Computed values

## Zr3SiO8 in P-43m, #215, uniaxially strained by +1.2% along [110]
r2SCAN meta-GGA results
CBM effective mass: 2.94 m_e

## ordered Cd0.2Zn0.8S in P3m1, #156, +2% equibiaxial strain in (0001)
r2SCAN meta-GGA results
lattice parameter a: 3.939 Å
unit-cell edge length c: 31.59 Å
crystallographic density Dx: 4.179 g/cc
average nearest-neighbor distance ⟨dNN⟩: 2.358 Å
d_min(S–first shell): 2.329 Å
maximum first-shell S–neighbour separation r_max: 2.542 Å

## CaNbAsO6 in P312, #149
GGA-PBE results
volume per atom: 12.9 Å³ per atom

## GeBiSbTe4, freestanding sheet
GGA-PBE results
orientationally averaged effective hole mass (harmonic average): 0.490 m_e

## Sn2HfRuO6 in I4/m
GGA-PBEsol results
volume per atom: 12.6 Å³ per atom

## half-Heusler LuNiBi in F-43m
GGA-PBE results
remark: doubtful: the gap is so narrow that the bands may be crossed or inverted
calculated direct band gap: 0.336 eV

## Zr3HfO8 in P-4m2, on the lattice of Zr3TiO8
GGA-PBEsol results
remark: doubtful
orientationally averaged effective hole mass (harmonic average): 1.138 m_e

## TaPtS2Se2 in P-3m1, #164, under biaxial strain of +1% in the (0001) plane, other dimensions fixed
MS2 results
calculated E_gap: 0.00 eV